Calculated properties

| Formula | Space group | Method | Bulk elastic modulus [GPa] |
|---|---|---|---|
| Co3Ni2 | No. 166 | r2SCAN meta-GGA | 218 |
| HfZr2Ti | No. 119 | r2SCAN meta-GGA | 92 |
| TiNbCP | P-6m2 | r2SCAN meta-GGA | 218 |
| SrMg2Si2 | I4/mmm | r2SCAN meta-GGA | 56 |
| HfNbGa6 | P4/mmm | r2SCAN meta-GGA | 125 |
| Ba4CaZn | No. 123 | r2SCAN meta-GGA | 12 |
| Ca4Ir6O19 | No. 197 | r2SCAN meta-GGA | 93 |
| Ta3Mo | No. 51 | r2SCAN meta-GGA | 219 |
| Zr3SnN | No. 63 | r2SCAN meta-GGA | 144 |
| K3AlO3 | C2/m | r2SCAN meta-GGA | 46 |
| B2 UBi | - | r2SCAN+rVV10 | 75 |
| NaSr3TaO6 | No. 167 | r2SCAN meta-GGA | 102 |
| BaAl2Ge2 | No. 139 | r2SCAN meta-GGA | 51 |
| SrSc4Pd5 | No. 123 | r2SCAN meta-GGA | 96 |
| Ti4TaNb2 | No. 2 | r2SCAN meta-GGA | 137 |
| Pt2SnGe | No. 59 | r2SCAN meta-GGA | 154 |